Computed values

With ωB97M-V//ωB97X-D3(BJ), we obtain for the precursor complex in the gas-phase ligand metathesis of GaF₃ with GeH₄ giving GaHF₂ and GeH₃F (multiplicity = 1) (remark: not checked against measurements) an enthalpy change from the free reactants at 298 K of -31.8 kJ/mol.
Calculations on the reactant complex of the gas-phase ligand exchange Sn(N(CH3)2)4 + SiH2Cl2 → Sn(N(CH3)2)3Cl + SiH2ClN(CH3)2 (singlet) with PBE0-D3(BJ)//ωB97X-D3(BJ) (remark: not checked against measurements) yield an enthalpy change from the free reactants at 298 K of -38.6 kJ/mol.
With r2SCAN-D4//ωB97X-D3(BJ), we obtain for the reactant complex of the gas-phase ligand exchange NiCl2 + AlH(CH3)2 → NiHCl + Al(CH3)2Cl (triplet) (remark: not checked against measurements) an enthalpy change from the free reactants at 298 K of -123.2 kJ/mol.
With PBE0-D3(BJ)//ωB97X-D3(BJ), we obtain for the reactant complex of the gas-phase protolysis Pt(acac)2 + (CH3)2NNH2 → Pt(CH3N(CH3)NH)(acac) + Hacac (singlet; Hacac: acetylacetone (enol), acac: acetylacetonate) (remark: not checked against measurements) an enthalpy change from the free reactants at 298 K of -28.7 kJ/mol.
Calculations on the reactant complex of the gas-phase ligand exchange Ti(CH3)2Cp2 + Zn(C2H5)2 → Ti(C2H5)(CH3)Cp2 + Zn(C2H5)(CH3) (multiplicity = 1) with PW6B95-D3(BJ)//ωB97X-D3(BJ) (remark: not checked against measurements) yield an enthalpy change from the free reactants at 298 K of -27.8 kJ/mol.
Calculations on the reactant-complex minimum on the gas-phase potential energy surface for the oxidative addition Ru(CH₂CHCH₂)₂ + Si₂H₆ → Ru(CH₂CHCH₂)₂(SiH₃)₂ (multiplicity = 1) with PW6B95-D3(BJ)//ωB97X-D3(BJ) (remark: not checked against measurements) yield an enthalpy change from the free reactants at 298 K of -135.5 kJ/mol.
With r2SCAN-D4//ωB97X-D3(BJ), we obtain for the reactant complex of the gas-phase protolysis Ir(hfac)(CO)2 + HCOOH → Ir(HCOO)(CO)2 + Hhfac (singlet; Hhfac: hexafluoroacetylacetone (enol), hfac: hexafluoroacetylacetonate) (remark: not checked against measurements) an enthalpy change from the free reactants at 298 K of 0.4 kJ/mol.
Calculations on an intermediate of the gas-phase ligand exchange Ru(acac)2(CO)2 + AlH3 → RuH(acac)(CO)2 + AlH2(acac) (singlet, with both the old and the new bonds; acac: acetylacetonate) with PBE0-D3(BJ)//ωB97X-D3(BJ) (remark: not checked against measurements) yield an enthalpy change from the free reactants at 298 K of -168.3 kJ/mol.